Calculated properties

Calculations on Mo at the Si position (Mo(Si)) in 4H-SiC (4H, Si(k) site, charge state +1, 1 unpaired electron) with DFT (r2SCAN) (remark: rough, as its electronic state depends on the k-points) yield an on-site force constant of Mo along the softest direction of 20.9 eV/Å², a middle eigenvalue of the on-site force-constant matrix of Mo of 25.3 eV/Å² and a maximum principal value of the onsite force-constant tensor Φii of the molybdenum atom of 34.5 eV/Å².